compound; method; remark; adsorption energy of the adatom attached to the step from the lower terrace, free-atom reference (negative = bound) [eV]
a single Mn adatom at a B step (with a triangular microfacet) of Hf(0001); PBEsol; "the same calculation in r2SCAN+rVV10 missed its lab check on metal adatoms; functionals disagree on its spin"; -4.025
individual Sn adatom at the Cu(111) B-step with triangular microfacets; PBEsol; the same calculation in r2SCAN+rVV10 missed its lab check on metal adatoms; -4.513
single Au adatom at a close-packed step on Au(100); RPBE; the same calculation in r2SCAN+rVV10 missed its lab check on metal adatoms; -2.337
a single Mn adatom at an A step (with a square microfacet) of Ru(0001); PBEsol; the same calculation in r2SCAN+rVV10 missed its lab check on metal adatoms; -4.839
individual Cu adatom at the Mg(0001) B-step with triangular microfacets; PBEsol; "the same calculation in r2SCAN+rVV10 missed its lab check on metal adatoms; the adatom is metastable, as it's lower once it enters or rearranges the surface"; -3.508
individual Ir adatom at the Os(0001) B-step with triangular microfacets; r²SCAN+rVV10; this method missed its lab check on metal adatoms; -7.050